DFT results

With r2SCAN+rVV10 shifted to the HSE06 gap, we obtain for Sr2CaIn2As4 in No. 12 a refractive index at 589 nm (at 8° from c) of 3.80, a refractive index at 589 nm (along b) of 3.60 and a refractive index at 589 nm (nearly perpendicular to the bc plane) of 4.03.

Calculations on CaZnNp2O8 in No. 65 with r2SCAN shifted to the HSE06 gap yield a refractive index at 589 nm (along a) of 2.27, a refractive index at 589 nm (along b) of 1.98 and a refractive index at 589 nm (along c) of 2.35.

Calculations on Pd2PoO4 in No. 88 with r2SCAN shifted to the HSE06 gap yield a refractive index at 589 nm (across c) of 3.56 and a refractive index at 589 nm (along c) of 3.35.

Calculations on Ba3PbV4O14 in P-1 with r2SCAN shifted to the HSE06 gap yield a refractive index at 589 nm (at 40° from c) of 2.01, a refractive index at 589 nm (at 39° from b) of 2.05 and a refractive index at 589 nm (at 51° from c) of 2.09.

With r2SCAN+rVV10 shifted to the HSE06 gap, we obtain for C7H4S3 in C2/c a refractive index at 589 nm (along b) of 2.40, a refractive index at 589 nm (nearly perpendicular to the ab plane) of 2.41 and a refractive index at 589 nm (at 9° from a) of 2.66.

With r2SCAN shifted to the HSE06 gap, we obtain for Ba2NdBiO6 in No. 12 a refractive index at 589 nm (along b) of 2.08, a refractive index at 589 nm (nearly perpendicular to the bc plane) of 2.09 and a refractive index at 589 nm (at 7° from c) of 2.11.

Calculations on LiP7 in I41/acd with r2SCAN shifted to the HSE06 gap yield a refractive index at 589 nm (across c) of 3.08 and a refractive index at 589 nm (along c) of 3.54.

With r2SCAN+U+rVV10 shifted to the HSE06 gap, we obtain for TlVI4 in No. 2 a refractive index at 589 nm (at 30° from c) of 1.78, a refractive index at 589 nm (at 37° from a) of 2.27 and a refractive index at 589 nm (at 37° from b) of 2.37.

With r2SCAN shifted to the HSE06 gap, we obtain for Ba2YInO5 in No. 36 a refractive index at 589 nm (along a) of 2.01, a refractive index at 589 nm (along b) of 2.02 and a refractive index at 589 nm (along c) of 1.97.

Calculations on C16H22O10Pb2 in No. 2 with r2SCAN+rVV10 shifted to the HSE06 gap yield a refractive index at 589 nm (at 47° from b) of 1.66, a refractive index at 589 nm (at 27° from a) of 1.80 and a refractive index at 589 nm (at 34° from c) of 1.81.

Calculations on Fr3KPo2 in No. 115 with r2SCAN shifted to the HSE06 gap + spin-orbit coupling yield a refractive index at 589 nm (across c) of 2.38 and a refractive index at 589 nm (along c) of 2.39.

With r2SCAN+rVV10 shifted to the HSE06 gap, we obtain for Cs2ZrBr5Cl in No. 107 a refractive index at 589 nm (across c) of 1.96 and a refractive index at 589 nm (along c) of 1.93.

Calculations on Bi2S6O21 in P-1 with r2SCAN shifted to the HSE06 gap yield a refractive index at 589 nm (at 47° from c) of 1.74, a refractive index at 589 nm (at 40° from a) of 1.75 and a refractive index at 589 nm (perpendicular to the ac plane) of 1.77.

Calculations on LaBiO3 in No. 62 with r2SCAN shifted to the HSE06 gap + spin-orbit coupling yield a refractive index at 589 nm (along a) of 2.24, a refractive index at 589 nm (along b) of 2.29 and a refractive index at 589 nm (along c) of 2.35.

Calculations on C6H20N2S6 in No. 13 with r2SCAN+rVV10 shifted to the HSE06 gap yield a refractive index at 589 nm (along b) of 1.78, a refractive index at 589 nm (at 8° from c) of 1.83 and a refractive index at 589 nm (nearly perpendicular to the bc plane) of 2.23.

With r2SCAN+rVV10 shifted to the HSE06 gap, we obtain for Tl2BaThS4 in No. 10 a refractive index at 589 nm (at 33° from a) of 2.67, a refractive index at 589 nm (along b) of 2.69 and a refractive index at 589 nm (at 14° from c) of 2.80.

With r2SCAN+rVV10 shifted to the HSE06 gap, we obtain for C20H16Cl6N4O4 in No. 2 a refractive index at 589 nm (at 27° from a) of 1.38, a refractive index at 589 nm (at 25° from c) of 1.97 and a refractive index at 589 nm (at 21° from b) of 2.54.

Calculations on CsFe2Cl6 in C2 with r2SCAN+U+rVV10 shifted to the HSE06 gap yield a refractive index at 589 nm (at 12° from a) of 1.77, a refractive index at 589 nm (at 21° from c) of 1.80 and a refractive index at 589 nm (along b) of 1.84.

With r2SCAN+U shifted to the HSE06 gap, we obtain for AcBiCr2O6 in No. 146 a refractive index at 589 nm (across c) of 2.43 and a refractive index at 589 nm (along c) of 2.38.

Calculations on CaCoN in No. 123 with r2SCAN shifted to the HSE06 gap yield a refractive index at 589 nm (across c) of 2.46 and a refractive index at 589 nm (along c) of 5.61.

Calculations on K2HoErTe4 in P2/m with r2SCAN+rVV10 shifted to the HSE06 gap yield a refractive index at 589 nm (perpendicular to the ab plane) of 2.58, a refractive index at 589 nm (along b) of 2.88 and a refractive index at 589 nm (along a) of 2.88.

Calculations on Li2CaIrCl8 in P-1 with r2SCAN+rVV10 shifted to the HSE06 gap yield a refractive index at 589 nm (at 12° from a) of 1.38, a refractive index at 589 nm (at 34° from b) of 1.82 and a refractive index at 589 nm (at 8° from c) of 1.98.

Calculations on BiAmV2O8 in No. 119 with r2SCAN shifted to the HSE06 gap yield a refractive index at 589 nm (across c) of 2.06 and a refractive index at 589 nm (along c) of 2.25.

With r2SCAN+rVV10 shifted to the HSE06 gap, we obtain for Y(OH)2Br in P21/m a refractive index at 589 nm (nearly perpendicular to the bc plane) of 1.86, a refractive index at 589 nm (along b) of 1.93 and a refractive index at 589 nm (at 4° from c) of 1.95.